{"compound": "orthorhombic inverse perovskite Sr₃SiO", "system": "Sr 3d level, reference: strontium, in space group 225", "method": "r2SCAN", "electron binding energy with the valence band edge E_v taken as zero [eV]": 133.38, "core-level shift (CLS) [eV]": -0.82, "core-level binding energy shift due to initial-state effects [eV]": -1.34, "core-level shift due to final-state effects [eV]": 0.52}